Computed values

Task: estimate the DFT (r2SCAN) result for calcium niobium nitride (CaNb2N2) (P63/mmc).
Answer: volume 14 Å3/atom

Task: estimate the DFT (PBE) result for Mg(NO3)2 (I-42d).
Answer: volume 16 Å3/atom

Task: estimate the DFT (PBE) result for the Dy-Pd-Sn compound DyPd2Sn (Fm-3m) (remark: 4f moments left out).
Answer: net magnetic moment μ 0.0 μ_B/atom

Q: What does hybrid DFT (HSE06) give for Be2Ga2Te5 (C2)?
A: The computed direct gap Eg^dir is 2.45 eV.

Task: estimate the DFT (PBE) result for magnesium beryllium fluoride (MgBeF4) (Pmn21).
Answer: volume 11 Å3/atom

Task: estimate the DFT (r2SCAN) result for Be(BF4)2 (I-42d).
Answer: density 1.83 g/cc, signed distance to the hull of all other phases (positive above) 32 meV per atom and cohesive energy 5.21 eV/atom

Task: estimate the DFT (PBE) result for Nb5C4S (R3m).
Answer: formation energy per atom -0.6 eV/atom

Task: estimate the r²SCAN+rVV10 result for the Sr-Ni-Zn compound SrNi3Zn5 (Cmcm) (NM calculation).
Answer: density 6.80 g/cc, cohesive energy 2.92 eV/atom and N(EF) 0.49 per eV per atom

Q: What does r²SCAN+U+rVV10 give for MnPO4·6H2O (P1)?
A: The volume is 8 Å3/atom.

Task: estimate the HSEsol result for potassium lithium aluminum phosphide (K2LiAlP2) (P-4m2).
Answer: computed bandgap 1.8 eV

Task: estimate the DFT (PBE) result for Nb2Ir2BeGa2 (P-4m2).
Answer: formation energy per atom -0.4 eV/atom

Task: estimate the an optimally tuned hybrid (PBE-based, with a spin-orbit correction) result for NaTlSe2 (I4/mcm).
Answer: computed direct–fundamental bandgap difference (optimally tuned hybrid functional) 0.19 eV